First-principles data

Formula; Space group; Functional; Result
MgCdSi2As4; I-4; Boltzmann equation in the hybrid HSE06; "relative coherence contribution to the lattice thermal conductivity at 300 K (BTE, HSE06) 0.68 %; highest-to-lowest directional ratio of lattice thermal conductivity κl at 300 K obtained by solving the BTE with HSE06 1.13; lattice thermal conductivity along the least conductive direction at 300 K (BTE, HSE06) 9.70 W/m-K; average phonon linewidth-to-frequency ratio at 300 K from the Boltzmann transport equation with HSE06 0.72 %; orientation-averaged phonon thermal conductivity at 300 K calculated with the HSE06 hybrid functional 10.5 W/m-K"
zircon ScVO4; -; DFT-HSE06; κph at 300 K along the most thermally conductive direction, from the BTE at the HSE06 level 3.57 W/m-K